First-principles data

Formula & Case & Functional & Bader charge of the reacting Hf atom at the transition state [e] & Bader charge of the reacting N atom at the transition state [e] \\
\hline
hydroxylated m-HfO₂(1̄11), OH_t = 2.3 nm⁻² and OH_br = 2.3 nm⁻² (t = terminal, br = bridging) & reaction O-H* + Hf(NMe2)4 → O-Hf(NMe2)3* + HNMe2 (first ligand exchange), 1.31 nm² slab cell & r²SCAN+rVV10 & 2.55 & -1.19 \\